Compound & Space group & Functional & Elastic shear modulus [GPa] & Young's modulus [GPa] & Poisson ratio & Calculated density [g/cm3] & Bulk modulus B [GPa] & Ranganathan–Ostoja-Starzewski anisotropy index & lab value \\
\hline
ZnSiAs2 & R3m & r²SCAN & 36.2 & 92.5 & 0.28 & 4.64 & 69.5 & 0.56 & ZnSiAs2 (chalcopyrite, I-42d): density = 4.7 g/cm³ \\
lanthanum bismuth sulfide (LaBiS) & P4/nmm & r2SCAN+rVV10 & 41.9 & 104 & 0.25 & 7.59 & 68.1 & 0.66 & - \\
YHfPt6 & P4/mmm & r²SCAN & 91.9 & 241 & 0.31 & 18 & 214 & 0.36 & - \\
CaVSi2O6 & C2/c & r2SCAN+U & 64.9 & 164 & 0.27 & 3.57 & 111 & 0.79 & - \\
Mg-Co compound Mg4Co & Ibam & r²SCAN & 21.2 & 55.4 & 0.31 & 2.66 & 46.3 & 2.9 & - \\
Nd3Sb5O12 & I-43m & r²SCAN & 42.3 & 104 & 0.23 & 6.08 & 63.8 & 0.04 & - \\
barium silver fluoride (BaAg6F12) & R-3m & r²SCAN & 16.7 & 46.1 & 0.38 & 6.07 & 49.3 & 5.2 & - \\
Rh-Ti-Al compound Rh2TiAl & I4/mmm & r²SCAN & 99.0 & 257 & 0.30 & 8.31 & 215 & 0.51 & - \\
La4Al & I4/m & r²SCAN & 20.0 & 50.5 & 0.27 & 6.09 & 36.0 & 0.22 & - \\
Ba-Mg-Al compound BaMgAl3 & I-4m2 & r²SCAN & 37.0 & 88.2 & 0.19 & 3.20 & 47.8 & 0.26 & - \\
Mg-Zr-Cu compound MgZr4Cu & P4/mmm & r²SCAN & 37.4 & 97.4 & 0.30 & 5.89 & 81.3 & 1.7 & - \\
Ca-Rh-Cu-In compound Ca2RhCuIn & Imm2 & r²SCAN & 26.5 & 69.7 & 0.32 & 5.44 & 60.9 & 0.33 & - \\
ordered Ta0.5Nb2.5W2 & P4/mmm & r²SCAN & 59.9 & 165 & 0.38 & 13.5 & 228 & 0.42 & - \\
BaAg7Al5 & Imm2 & r²SCAN & 28.7 & 77.0 & 0.34 & 7.02 & 80.6 & 0.97 & - \\
Al10Ge2O19 & Cmc21 & r²SCAN & 77.5 & 200 & 0.29 & 3.44 & 153 & 0.22 & - \\
Rh5Ir & C2/m & r²SCAN & 175 & 440 & 0.25 & 14.2 & 299 & 0.25 & - \\
Ca2PdO4 & Pbam & r²SCAN & 64.9 & 166 & 0.28 & 4.79 & 125 & 0.37 & - \\
La4SbAs2 & Cmcm & r2SCAN+rVV10 & 25.9 & 67.5 & 0.30 & 6.05 & 56.6 & 0.80 & - \\
lanthanum lead antimonide (La5Pb3Sb) & P63/mcm & r²SCAN & 23.0 & 58.2 & 0.27 & 7.73 & 34.7 & 1.9 & - \\
LaMg2In & F-43m & r²SCAN & 19.6 & 51.4 & 0.31 & 4.79 & 45.1 & 0.32 & - \\
Ba2Mg2As2O & P63/mmc & r2SCAN+rVV10 & 33.6 & 83.5 & 0.24 & 4.69 & 54.0 & 0.27 & - \\
Ti3Ru4Zn & R-3m & r²SCAN & 96.7 & 254 & 0.31 & 9.04 & 223 & 0.03 & - \\
CrO(PO4) & P-1 & r2SCAN+U & 36.3 & 88.2 & 0.21 & 3.27 & 39.0 & 3.1 & - \\
ErPdAs & Pnma & r²SCAN & 57.2 & 148 & 0.29 & 10.3 & 119 & 0.13 & - \\